Computed values

Pca2₁ HfO2 with 6.25% La on cation sites and 3.12% H on anion sites, stress-free, one quasi-random Hf30La2O62H2 cell, single domain, axis 1 the long one and 3 along the polarization as counted from fluorite by r2SCAN+rVV10 (remark: not checked against measurements) -> stiffness matrix element C44 95 GPa, stiffness matrix element C55 90 GPa, stiffness matrix element C66 126 GPa